Task: estimate the DFT-HSE06 result for the complex formed by fluorine at an interstitial site and scandium at the gallium position in gallium nitride (charge 0, spin 1/2, about Cs symmetry, nucleus: Ga with 4 N at 1.94 to 1.95 Å, 4.15 Å from the atom with the most spin, mean of 2 alike) (remark: this charge is never the stable one).
Answer: quadrupole coupling eQVzz/h of ⁶⁹Ga -1.20 MHz, field-gradient asymmetry η 0.44, net spin on the atom (in its Voronoi cell) 0.002 electrons, net p spin on the atom (in its PAW sphere) 0.001 electrons and net d spin on the atom (in its PAW sphere) 0.001 electrons